First-principles data

| Formula | Space group | Case | Method | Result |
|---|---|---|---|---|
| CaRu6P4 | P-6m2 | Se substituting for P (9-fold site), 1 in 12 | DFT (r2SCAN) | a 6.962 Å; c lattice constant 3.686 Å; ⟨d_NN⟩ (dopant site, 9-fold coordination) 2.490 Å; ΔV_atom/V_atom 1.080 % |
| Zr3SnTe8 | P63mc | - | DFT (r2SCAN) | a 8.238 Å; c lattice constant 13.67 Å |